Within GGA-PBEsol, Al2PAs (P-4m2) (remark: doubtful) is found to have an electron effective mass of 0.32 m_0.
Mo4Se3Te5 (Pm) (-3% (001) biaxial strain, out-of-plane dimension fixed) was studied in GLLB-SC (remark: doubtful), where its electron effective mass equals 0.43 m_0.
Within r²SCAN, InGaO3 (P6_3/mmc) (under biaxial strain of +1.6% in the (0001) plane) is found to have an electron effective mass of 0.22 m_0.
Within r²SCAN, tricesium bismuthide (Fm-3m) is found to have an electron effective mass of 0.16 m_0.
Within GGA-PBEsol, Ba2SrTi3O9 (Cmmm) (under biaxial strain of +3% in the (001) plane) is found to have an electron effective mass of 0.60 m_0.
Within PBEsol+D3(BJ), MgCdSSe (P3m1) (+3.6% axial strain along [11-20] at fixed cross-section) is found to have an electron effective mass of 0.15 m_0.
Within LDA, MgCd2PbO4 (Amm2) is found to have an electron effective mass of 0.71 m_0.
Ca2Cl3Br (P-6m2) was studied in PBEsol+D3(BJ) (remark: doubtful), where its electron effective mass equals 1.29 m_0.
Within GGA-PBE, SnSi6C7 (I-4m2) (+2% (001) biaxial strain, out-of-plane dimension fixed) is found to have an electron effective mass of 0.38 m_0.
Within AM05+U, Zn5Se2Te3 (I-4m2) is found to have an electron effective mass of 0.12 m_0.
Within GGA-PBEsol, AsNbO4 (Cmmm) is found to have an electron effective mass of 0.22 m_0.
lanthanum yttriate (P3m1) (uniaxial [1-100] strain of -0.75%) was studied in GGA-PBE (remark: doubtful: the k-points may have missed a band edge, or a crossing of bands), where its electron effective mass equals 1.02 m_0.
Within GGA-PBE, CdZnSiO4 (Imma) is found to have an electron effective mass of 0.28 m_0.
Within PBE+D3(BJ), α-PbO (P4/nmm) is found to have an electron effective mass of 0.32 m_0.
H4MnO2Br2 (C2/m) (uniaxial [010] strain of +3%) was studied in GGA-PBEsol (remark: not the ground state; doubtful), where its electron effective mass equals 1.97 m_0.
Within GGA-PBEsol, BaLa3As3S (P-6m2) is found to have an electron effective mass of 1.12 m_0.
HfZr3O8 (P-4m2) was studied in r²SCAN, where its electron effective mass equals 0.90 m_0.
LaScAlBiO6 (Pm) was studied in optB86b-vdW, where its electron effective mass equals 1.01 m_0.
GaAlO3 (I4/mcm) was studied in SCAN, where its electron effective mass equals 0.21 m_0.
SnSiC2 (P3m1) was studied in GGA-PBE, where its electron effective mass equals 0.33 m_0.
MgZn2S2Se (P3m1) was studied in GGA-PBE, where its electron effective mass equals 0.16 m_0.
Within GGA-PBEsol, Cd2MnTe3 (Cm) is found to have an electron effective mass of 0.14 m_0.
MgAl2HfO6 (P4/mmm) (at p = 6 GPa) was studied in GGA-PBE, where its electron effective mass equals 0.36 m_0.
SnSi11 (Cm) (uniaxial [001] strain of -1.5%) was studied in LDA (remark: doubtful), where its electron effective mass equals 0.26 m_0.
LiAgCl2 (P4/mmm) was studied in mBJ, where its electron effective mass equals 0.41 m_0.
YTaO4 (P21) was studied in mBJ, where its electron effective mass equals 1.73 m_0.
MgCdIn4O8 (F-43m) was studied in rSCAN, where its electron effective mass equals 0.22 m_0.
Lu2MnGeTe5 (P3m1) was studied in GGA-PBEsol (remark: doubtful: the gap is so narrow that the bands may be inverted), where its electron effective mass equals 0.59 m_0.
Within rVV10, CdGe2Br6 (P-3m1) is found to have an electron effective mass of 0.33 m_0.
Within GGA-PBE, tetragonal barium titanium oxide (uniaxial [001] strain of -1.5%) is found to have an electron effective mass of 0.64 m_0. Experimentally, unstrained BaTiO3 (P4mm) has an electron mass of 6.5 m_e.
Within vdW-DF, potassium tantalum oxide (Pm-3m) is found to have an electron effective mass of 0.42 m_0. When KTaO3 (Pm-3m) is measured, the electron mass is 0.8 m_e (perovskite, density-of-states, Seebeck coefficient).
α-aluminum orthoarsenate (with the lattice vectors of AlPO4) was studied in GGA-PBEsol, where its electron effective mass equals 0.49 m_0.